Computed values

With r²SCAN, we obtain for Hf8Ti3Ta5Al12 [P6mm] a net spin moment of 0.00 Bohr magnetons per atom.
With AMSET without the carriers' screening of phonons (r²SCAN's bands fitted to HSE06's, with spin-orbit coupling), we obtain for the silver copper scandium selenide AgCu2Sc3Se6 [P31m, trigonal] (temperature: 900, bands: hse06, carriers: holes, doping: 19) an AMSET-calculated hole mobility μ_h at 900 K of 10 cm²/Vs, a hole mobility μ_h at 900 K along the second-highest-mobility axis (AMSET) of 8 cm²/Vs, a POP share of the total hole scattering rate at 900 K (pure crystal) of 97 %, a 1/τ_POP (holes, pure crystal, 900 K) of 235.6 per ps, an AMSET carrier mobility at a p-type doping level of 10¹⁹ cm⁻³ and T = 900 K of 10 cm²/Vs and an AMSET electrical conductivity at 900 K for a hole concentration of 10¹⁹ cm⁻³ of 16 S/cm.
With r²SCAN, we obtain for the (31-1) surface of Zr5Mo intermetallic [C2/m, monoclinic] a surface energy per unit area of 1.79 J/m².
Calculations on the (110) surface of silver tin phosphide AgSn2P3 [Cmc21, orthorhombic] with r²SCAN+rVV10 yield an ionization potential (IP) of 5.07 eV.
Calculations on the (133) surface of zinc scandium hafnium nitride ZnSc8Hf6N15 [C2/m, monoclinic] with r²SCAN yield a vacuum work function of 2.05 eV.
With r²SCAN, we obtain for LiPrZn2Al2 [Cmmm] a D_calc of 5.00 g/cm3, an energy above the lowest-energy combination of other phases of 65 meV atom⁻¹ and a DOS at the Fermi level of 0.30 per eV per atom.
With r²SCAN+U, we obtain for the copper gallium rhodium oxide Cu2GaRhO4 [P-3m1, trigonal] a net spin moment of 0.00 Bohr magnetons per atom.
With r²SCAN+rVV10, we obtain for the (102) surface of Cu3GeS4 [I-42m, tetragonal] a surface energy per unit area of 0.75 J/m².